| Crystal | Symmetry | Functional | V/N [Å3/atom] |
|---|---|---|---|
| Sc$_{4}$PtCdAlGa | R3m | r2SCAN | 19 |
| TiOF$_{2}$ (titanyl fluoride) | P4/mmm | MACE-MPA-0 (machine-learned potential) | 15 |
| LaAgO | P4/nmm | PBEsol | 21 |
| KAlSnPbO$_{6}$ | R3 | mBEEF | 13 |